Computed values

| compound | symmetry | system | method | remark | result |
|---|---|---|---|---|---|
| CuGa8MnRh6 | I4/mmm | - | DFT-PBEsol | - | theoretical density 10.05 g/cm³; mean nearest-neighbor separation 2.567 Å; lattice parameter a 4.167 Å; c-axis lattice parameter 24.62 Å; mean distance between the manganese site and the 8 closest atoms 2.585 Å |
| CoPdPtSi3 | P4mm | 5 GPa | DFT-PBEsol | - | volume per atom 12 Å³ per atom |
| ilmenite-type ZnGeO3 | R-3 | +2.25% shear strain between [0001] and [1-100] | SevenNet-0+D3(BJ) (machine-learned potential) | - | energy relative to the unstrained structure 0.317 meV atom⁻¹; shearing stress 0.452 GPa |
| ZrAl3-type Pd3In | I4/mmm | +1.5% uniaxial strain along [001], other dimensions held | DFT-PBEsol | doubtful: the average over energy may be far from the value at the Fermi level itself, and can even change the other way | density of states N(E) averaged over approximately EF ± 0.2 eV 0.500 states/eV per atom |
| Ti3MoCu2 | P-3m1 | - | DFT-PBEsol | - | calculated bandgap 0.0 eV |
| Y3MnAl3Pb2 | P-62m | - | AM05 | - | density of states N(E) averaged over approximately EF ± 0.2 eV 0.721 states/eV per atom; spin polarization near the Fermi level -57.31 %; largest local spin magnetic moment μ_spin 2.135 μ_B |
| VHf2SSe5 | Cm | - | optB88-vdW | - | density of states N(E) averaged over approximately EF ± 0.2 eV 0.505 states/eV per atom; spin polarization near the Fermi level 81.13 %; largest local spin magnetic moment μ_spin 1.246 μ_B |
| SiTi3 | Fm-3m | - | DFT-HSE06 | - | volume per atom 15 Å³ per atom |
| ordered Na0.5Li0.5NbTe2 | P-3m1 | - | DFT-r2SCAN | - | Debye temperature derived from elastic moduli 265.9 K |
| ordered Mo0.25W0.75Rh2 | P-1 | - | DFT-HSE06 | doubtful: it includes the strain energy of another functional's geometry | formation enthalpy -0.3 eV per atom |
| InGa6As6Sb | R3m | at 6 GPa | DFT-HSE06 | - | calculated bandgap 0.8 eV |
| monoclinic tetrathiafulvalene (C6H4S4) | - | 6 GPa | rVV10 | - | lowest q = 0 optical phonon frequency ν_opt (minus sign if imaginary) 60.89 cm^-1 |
| HfZrVTe6 | R3 | - | rev-vdW-DF2 | - | formation enthalpy -0.7 eV per atom |
| TaW2Al5 | P4/mmm | - | DFT-HSE06 | - | formation enthalpy -0.1 eV per atom |
| IrW5 | Cmmm | - | SevenNet-l3i5 (machine-learned potential) | - | Voigt–Reuss–Hill shear modulus 85.29 GPa; E_Hill 234.5 GPa; VRH Poisson's ratio 0.375; longitudinal wave velocity of the polycrystalline aggregate 4.717 km/s; polycrystalline transverse sound velocity 2.110 km/s; Debye temperature derived from elastic moduli 280.9 K |
| Zn2HgSSe2 | Cmc21 | - | DFT-PBEsol | - | calculated Eg^dir 0.617 eV |
| Sc6PAs5 | C2/m | - | DFT-HSE06 | - | density of states N(E) averaged over approximately EF ± 0.4 eV 0.088 states/eV per atom |
| Br2IPbTl | Cmc21 | - | DFT-HSE06 | - | calculated Eg^dir 3.317 eV |
| AlNb4 | Fmmm | under uniaxial strain of -0.75% in the [001] direction | DFT (LDA) | - | density of states N(E) averaged over approximately EF ± 0.2 eV 0.982 states/eV per atom |
| cubic K2SnCl6 | Fm-3m | +2% biaxial strain in the (001) plane | GW (G₀W₀@PBEsol) | - | calculated bandgap 4.9 eV |
| Cr5Cu | P4/mmm | - | BEEF-vdW | - | lowest q = 0 optical phonon frequency ν_opt (minus sign if imaginary) 97.72 cm^-1 |
| ordered Mg0.6Hg0.2Zn0.2Te | R3m | - | SCAN | doubtful: it includes the strain energy of another functional's geometry | formation enthalpy -0.7 eV per atom |
| Ag5Mg4Zr | P4/mmm | (110) plane strained biaxially by +1% | DFT-r2SCAN | - | volume per atom 19 Å³ per atom |
| ordered Sc1.5In0.5N | P63/mmc | - | DFT-PBEsol | - | density of states N(E) averaged over approximately EF ± 0.4 eV 0.353 states/eV per atom |